First-principles data

At the HSE06-D3(BJ)//r²SCAN+rVV10 with a ωB97M-V cluster correction level, the etch step (*Si)(*SiH)SiH2 → the surface without it + SiH2(g) (SiH2 leaving; once the site has reacted with 1 H2) on H-terminated Si(110) (one H per surface Si atom) (lateral cell size: 1.25 nm²) (remark: r2SCAN+rVV10 missed its lab check on desorption) shows an energy change on reaction to the separated products of 3.24 eV.
According to LAK on r²SCAN geometries, an In atom (bonded to 6 O at 2.06 to 2.39 Å) in a-InGaZnO₄ (cooling rate 3 K/ps) (defect-free quenched configuration #6) (remark: such values missed their lab check, which had only other elements; a learned potential made the glass) has a ¹¹⁵In quadrupole coupling C_Q (eQV_zz/h) of 237 MHz.
According to r2SCAN meta-GGA, an In atom (with a share of the trapped electrons; neighbours O at 2.14, 2.15, 2.18 and 2.39 Å; nearest metal In at 2.98 Å; 2.41 Å from the defect) at interstitial H (charge -1; as a hydroxyl; nearest metals In at 2.4 Å, In at 2.5 Å, Zn at 2.6 Å, In at 2.7 Å and In at 2.8 Å) in a-InZnO (In:Zn = 2:1) (remark: a learned potential made the glass; it may ionize in a larger cell; metals trap two of the electrons, and in HSE06 such forms are almost never as stable as charge +1; includes a lasting rearrangement of the glass) has a sphere-projected s population difference for the same atom (defective minus defect-free) of 0.11.
At the DFT (PBEsol) level, the band of the bend of OH bonded to three Ti (2 modes per cell) at the reacting site before the step O-H* + SiMe3(NMe2) → O-SiMe3* + HNMe2 on TiN(111) surface with a complete O layer in place of the next N layer and H on a third of the O atoms (slab model with a cell area of 0.9 nm²) (remark: such values missed their lab check in r2SCAN+rVV10; an idealized termination) shows a harmonic vibrational frequency (intensity-weighted average) of 603 cm-1.
According to r²SCAN-D4//ωB97X-D3(BJ), gaseous CoCp(CO)(NMe3)⁺ (doublet, cation of: carbonyl(cyclopentadienyl)(trimethylamine)cobalt) has a ΔE_elec (quartet − doublet) of 1.01 eV.
According to PBEsol on rescaled r²SCAN geometries, a free-standing 1.13 nm thick (101) film of W2N (I41/amd) (18 atomic layers, both faces W-terminated and cut 0.94 Å above the next N/W layer) (remark: this method missed its lab check on elements' work functions) has an electron work function of 4.33 eV.
According to DFT (PBEsol), cubic zinc blende Al₀.₇₅Sc₀.₂₅N with P replacing 2.08% of the anions (zero external stress, random alloy modelled by one Al₃₆Sc₁₂PN₄₇ SQS) (remark: not checked against measurements) has an a-axis lattice parameter of 4.515 Å.
According to r²SCAN+rVV10, the band of the Si-O stretch of OH bonded to Si (mixed with the bend of OH bonded to Si; motion of the slab's own bonds; the higher in wavenumber of 2 such; one mode per cell) at the reacting site before the step O-H* + O-Hf(NEtMe)3* → (O)2Hf(NEtMe)2* + HNEtMe (earlier: Hf(NEtMe)4 binds at O-H and loses NEtMe as HNEtMe) on amorphous SiO₂ surface with 4.1 OH groups per nm² (slab model with a cell area of 1.5 nm²) (remark: not checked against measurements; one small patch, and a learned potential made the glass) has a surface-normal component of the infrared intensity per cell of 5.9 km/mol.
At the r²SCAN on HSE06 geometries level, a phosphorus atom occupying a silicon lattice site neighboring a missing silicon atom in hafnon (HfSiO₄) (charge 0, spin 1/2, about C1 symmetry, nucleus: O with 1 O at 1.31 Å, part of the defect and with the most spin) shows a CQ(¹⁷O) of 18.8 MHz and a local spin population from Voronoi analysis of 0.654 electrons.
At the DFT (PBEsol) level, perovskite BaTiO3 with 2 La for Ba and 2 Ga for Ti in 8 formula units (one quasi-random cell, stress-free, space group Cm, pseudocubic axes a ≤ b ≤ c, single domain at 0 K and fixed strain) (remark: the same calculation in r2SCAN+rVV10 missed its lab check; the cell is polar, so this may be a frozen ferroelectric's response) shows a smallest eigenvalue of the static dielectric tensor of 56.2, an intermediate principal static dielectric constant of 75.5 and a static relative permittivity εr (maximum principal value) of 267.
At the PBEsol on HSE06 geometries level, a fluorine atom occupying an oxygen lattice site neighboring a scandium atom occupying a hafnium lattice site in ferroelectric orthorhombic HfO₂ (charge +1, spin 1/2, on the O site with 3 Hf at a mean 2.10 Å, about C1 symmetry, nucleus: O with 3 Hf at 2.03 to 2.23 Å, 2.56 Å from the atom with the most spin) (remark: a lower, rearranged state exists; the electron may be partly the host's own) shows a ¹⁷O Fermi contact term of -10.0 MHz, an A_dip(¹⁷O) (A∥ = A_iso + 2A_dip) of -22.2 MHz, a CQ(¹⁷O) of 1.92 MHz and a local spin population from Voronoi analysis of 0.142 electrons.
According to r²SCAN+rVV10, the band of the O-H stretch of hydrogen-bonded OH bonded to two Al (the lower in wavenumber of 2 such; one mode per cell) at the reacting site after the step O-SiMe3* + AlMe3 → O-AlMe2* + SiMe4 (earlier: SiMe3(NMe2) binds at O-H and loses NMe2 as HNMe2) on hydroxylated α-Al2O3(0001), with 15.3 bridging OH per nm² (1.4 nm² cell) (remark: such values missed their lab check in r2SCAN+rVV10; the product may have lower forms; rough for a hydrogen-bonded group) has an anharmonic frequency (Morse estimate) of 3384 cm-1.